First-principles data

With a collision-limit estimate on CCSD(T)//PBE0-D3(BJ), we obtain for the gas-phase reaction MoCl6 → MoCl5 + Cl (remark: not checked against measurements) a log10 of the upper limit to the high-pressure-limit rate constant (s⁻¹) at 200 °C of 5.6, a log10 of the upper limit to the high-pressure-limit rate constant (s⁻¹) at 300 °C of 7.7 and a log10 of the upper limit to the high-pressure-limit rate constant (s⁻¹) at 400 °C of 9.2.

Calculations on the gas-phase reaction Lu(OiPr)3 → Lu(OiPr)2 + OiPr with a collision-limit estimate on PBE0-D3(BJ) (remark: not checked against measurements) yield a log10 of the upper limit to the high-pressure-limit rate constant (s⁻¹) at 200 °C of -28.7, a log10 of the upper limit to the high-pressure-limit rate constant (s⁻¹) at 300 °C of -20.5 and a log10 of the upper limit to the high-pressure-limit rate constant (s⁻¹) at 400 °C of -14.6.

Calculations on the gas-phase reaction AsCl → As + Cl with a collision-limit estimate on r²SCAN-D4//PBE0-D3(BJ) (remark: not checked against measurements) yield a log10 of the upper limit to the high-pressure-limit rate constant (s⁻¹) at 200 °C of -20.7, a log10 of the upper limit to the high-pressure-limit rate constant (s⁻¹) at 300 °C of -14.5 and a log10 of the upper limit to the high-pressure-limit rate constant (s⁻¹) at 400 °C of -10.2.

With a collision-limit estimate on PBE0-D3(BJ), we obtain for the gas-phase reaction Sn(NH2)2(NMe2)2 → Sn(NH2)2(NMe2) + NMe2 (remark: not checked against measurements) a log10 of the upper limit to the high-pressure-limit rate constant (s⁻¹) at 200 °C of -4.0, a log10 of the upper limit to the high-pressure-limit rate constant (s⁻¹) at 300 °C of 0.2 and a log10 of the upper limit to the high-pressure-limit rate constant (s⁻¹) at 400 °C of 3.2.

With a collision-limit estimate on r²SCAN-D4//PBE0-D3(BJ), we obtain for the gas-phase reaction [CdH2]2 → 2 CdH2 (remark: not checked against measurements; the dimer is a loose pair) a log10 of the upper limit to the high-pressure-limit rate constant (s⁻¹) at 200 °C of 11.3, a log10 of the upper limit to the high-pressure-limit rate constant (s⁻¹) at 300 °C of 11.8 and a log10 of the upper limit to the high-pressure-limit rate constant (s⁻¹) at 400 °C of 12.2.

Calculations on the gas-phase reaction BH2Et → BH2 + Et with a collision-limit estimate on ωB97M(2)//PBE0-D3(BJ) (remark: not checked against measurements) yield a log10 of the upper limit to the high-pressure-limit rate constant (s⁻¹) at 200 °C of -28.7, a log10 of the upper limit to the high-pressure-limit rate constant (s⁻¹) at 300 °C of -20.4 and a log10 of the upper limit to the high-pressure-limit rate constant (s⁻¹) at 400 °C of -14.6.

Calculations on the gas-phase reaction SiH3(CH2Ph) → SiH3 + CH2Ph with a collision-limit estimate on CCSD(T)//PBE0-D3(BJ) (remark: not checked against measurements) yield a log10 of the upper limit to the high-pressure-limit rate constant (s⁻¹) at 200 °C of -15.9, a log10 of the upper limit to the high-pressure-limit rate constant (s⁻¹) at 300 °C of -9.9 and a log10 of the upper limit to the high-pressure-limit rate constant (s⁻¹) at 400 °C of -5.6.

With a collision-limit estimate on ωB97M-V//PBE0-D3(BJ), we obtain for the gas-phase reaction WCl2(OH)4 → WCl2(OH)3 + OH (remark: not checked against measurements) a log10 of the upper limit to the high-pressure-limit rate constant (s⁻¹) at 200 °C of -13.8, a log10 of the upper limit to the high-pressure-limit rate constant (s⁻¹) at 300 °C of -8.2 and a log10 of the upper limit to the high-pressure-limit rate constant (s⁻¹) at 400 °C of -4.3.

Calculations on the gas-phase reaction SnF2Cl2 → SnFCl2 + F with a collision-limit estimate on PBE0-D3(BJ) (remark: not checked against measurements) yield a log10 of the upper limit to the high-pressure-limit rate constant (s⁻¹) at 200 °C of -30.2, a log10 of the upper limit to the high-pressure-limit rate constant (s⁻¹) at 300 °C of -21.9 and a log10 of the upper limit to the high-pressure-limit rate constant (s⁻¹) at 400 °C of -16.1.

Calculations on the gas-phase reaction Ga(OtBu)3 → Ga(OtBu)2 + OtBu with a collision-limit estimate on ωB97M-V//PBE0-D3(BJ) (remark: not checked against measurements) yield a log10 of the upper limit to the high-pressure-limit rate constant (s⁻¹) at 200 °C of -21.2, a log10 of the upper limit to the high-pressure-limit rate constant (s⁻¹) at 300 °C of -13.8 and a log10 of the upper limit to the high-pressure-limit rate constant (s⁻¹) at 400 °C of -8.6.

Calculations on the gas-phase reaction [Ga(NHMe)3]2 → 2 Ga(NHMe)3 with a collision-limit estimate on CCSD(T)//PBE0-D3(BJ) (remark: not checked against measurements) yield a log10 of the upper limit to the high-pressure-limit rate constant (s⁻¹) at 200 °C of 1.9, a log10 of the upper limit to the high-pressure-limit rate constant (s⁻¹) at 300 °C of 5.1 and a log10 of the upper limit to the high-pressure-limit rate constant (s⁻¹) at 400 °C of 7.3.

With a collision-limit estimate on ωB97M(2)//PBE0-D3(BJ), we obtain for the gas-phase reaction ZnMe(SH) → ZnMe + SH (remark: not checked against measurements) a log10 of the upper limit to the high-pressure-limit rate constant (s⁻¹) at 200 °C of -23.8, a log10 of the upper limit to the high-pressure-limit rate constant (s⁻¹) at 300 °C of -16.8 and a log10 of the upper limit to the high-pressure-limit rate constant (s⁻¹) at 400 °C of -11.8.

With a collision-limit estimate on r²SCAN-D4//PBE0-D3(BJ), we obtain for the gas-phase reaction [PbH2]2 → 2 PbH2 (remark: not checked against measurements) a log10 of the upper limit to the high-pressure-limit rate constant (s⁻¹) at 200 °C of 0.4, a log10 of the upper limit to the high-pressure-limit rate constant (s⁻¹) at 300 °C of 3.2 and a log10 of the upper limit to the high-pressure-limit rate constant (s⁻¹) at 400 °C of 5.2.

With a collision-limit estimate on r²SCAN-D4//PBE0-D3(BJ), we obtain for the gas-phase reaction HfCp2Br2 → HfCp2Br + Br (remark: not checked against measurements) a log10 of the upper limit to the high-pressure-limit rate constant (s⁻¹) at 200 °C of -24.4, a log10 of the upper limit to the high-pressure-limit rate constant (s⁻¹) at 300 °C of -17.1 and a log10 of the upper limit to the high-pressure-limit rate constant (s⁻¹) at 400 °C of -12.1.

Calculations on the gas-phase reaction Te(iPr)2 → Te(iPr) + iPr with a collision-limit estimate on PBE0-D3(BJ) (remark: not checked against measurements) yield a log10 of the upper limit to the high-pressure-limit rate constant (s⁻¹) at 200 °C of -1.4, a log10 of the upper limit to the high-pressure-limit rate constant (s⁻¹) at 300 °C of 2.4 and a log10 of the upper limit to the high-pressure-limit rate constant (s⁻¹) at 400 °C of 5.1.

With a collision-limit estimate on ωB97M-V//PBE0-D3(BJ), we obtain for the gas-phase reaction Hf(MeCp)Cl3 → Hf(MeCp)Cl2 + Cl (remark: not checked against measurements) a log10 of the upper limit to the high-pressure-limit rate constant (s⁻¹) at 200 °C of -36.9, a log10 of the upper limit to the high-pressure-limit rate constant (s⁻¹) at 300 °C of -27.5 and a log10 of the upper limit to the high-pressure-limit rate constant (s⁻¹) at 400 °C of -20.9.

Calculations on the gas-phase reaction SbMe2(NMe2) → SbMe2 + NMe2 with a collision-limit estimate on ωB97M-V//PBE0-D3(BJ) (remark: not checked against measurements) yield a log10 of the upper limit to the high-pressure-limit rate constant (s⁻¹) at 200 °C of -4.9, a log10 of the upper limit to the high-pressure-limit rate constant (s⁻¹) at 300 °C of -0.7 and a log10 of the upper limit to the high-pressure-limit rate constant (s⁻¹) at 400 °C of 2.2.

With a collision-limit estimate on CCSD(T)//PBE0-D3(BJ), we obtain for the gas-phase reaction ZrCl4(NMe3) → ZrCl4 + NMe3 (remark: not checked against measurements) a log10 of the upper limit to the high-pressure-limit rate constant (s⁻¹) at 200 °C of 6.9, a log10 of the upper limit to the high-pressure-limit rate constant (s⁻¹) at 300 °C of 8.9 and a log10 of the upper limit to the high-pressure-limit rate constant (s⁻¹) at 400 °C of 10.3.

With a collision-limit estimate on CCSD(T)//PBE0-D3(BJ), we obtain for the gas-phase reaction PH2(NHMe) → PH2 + NHMe (remark: not checked against measurements) a log10 of the upper limit to the high-pressure-limit rate constant (s⁻¹) at 200 °C of -14.3, a log10 of the upper limit to the high-pressure-limit rate constant (s⁻¹) at 300 °C of -8.6 and a log10 of the upper limit to the high-pressure-limit rate constant (s⁻¹) at 400 °C of -4.6.

Calculations on the gas-phase reaction [GaMe2(OH)]2 → 2 GaMe2(OH) with a collision-limit estimate on r²SCAN-D4//PBE0-D3(BJ) (remark: not checked against measurements) yield a log10 of the upper limit to the high-pressure-limit rate constant (s⁻¹) at 200 °C of 0.7, a log10 of the upper limit to the high-pressure-limit rate constant (s⁻¹) at 300 °C of 4.1 and a log10 of the upper limit to the high-pressure-limit rate constant (s⁻¹) at 400 °C of 6.4.

Calculations on the gas-phase reaction BiMe2(NMe2) → BiMe2 + NMe2 with a collision-limit estimate on r²SCAN-D4//PBE0-D3(BJ) (remark: not checked against measurements) yield a log10 of the upper limit to the high-pressure-limit rate constant (s⁻¹) at 200 °C of 1.5, a log10 of the upper limit to the high-pressure-limit rate constant (s⁻¹) at 300 °C of 4.5 and a log10 of the upper limit to the high-pressure-limit rate constant (s⁻¹) at 400 °C of 6.7.

Calculations on the gas-phase reaction Ba(dmamp)2 → Ba(dmamp) + dmamp (dmamp: 1-dimethylamino-2-methyl-2-propoxo) with a collision-limit estimate on PBE0-D3(BJ) (remark: not checked against measurements) yield a log10 of the upper limit to the high-pressure-limit rate constant (s⁻¹) at 200 °C of -22.9, a log10 of the upper limit to the high-pressure-limit rate constant (s⁻¹) at 300 °C of -15.1 and a log10 of the upper limit to the high-pressure-limit rate constant (s⁻¹) at 400 °C of -9.6.

With a collision-limit estimate on ωB97M(2)//PBE0-D3(BJ), we obtain for the gas-phase reaction [Cd(NEtMe)2]2 → 2 Cd(NEtMe)2 (remark: not checked against measurements) a log10 of the upper limit to the high-pressure-limit rate constant (s⁻¹) at 200 °C of 3.6, a log10 of the upper limit to the high-pressure-limit rate constant (s⁻¹) at 300 °C of 6.6 and a log10 of the upper limit to the high-pressure-limit rate constant (s⁻¹) at 400 °C of 8.6.

Calculations on the gas-phase reaction Hf(OH)4 → Hf(OH)3 + OH with a collision-limit estimate on ωB97M(2)//PBE0-D3(BJ) (remark: not checked against measurements) yield a log10 of the upper limit to the high-pressure-limit rate constant (s⁻¹) at 200 °C of -42.6, a log10 of the upper limit to the high-pressure-limit rate constant (s⁻¹) at 300 °C of -32.3 and a log10 of the upper limit to the high-pressure-limit rate constant (s⁻¹) at 400 °C of -25.1.